With LDA on r²SCAN+rVV10 geometries, we obtain for bulk tetragonal (P42/nmc) ZrO2 (remark: not checked against measurements) an energy relative to the bulk monoclinic (P21/c) phase of 54.7 meV per cation. With r²SCAN on r²SCAN+rVV10 geometries, we obtain for bulk antipolar orthorhombic (Pbca) HfO2 (remark: not checked against measurements) an energy relative to the bulk monoclinic (P21/c) phase of 44.1 meV per cation.